Calculated properties

Calculations on CrVMoO6 [P42nm] with r²SCAN+U yield an atomic volume of 10.3 Å3/atom.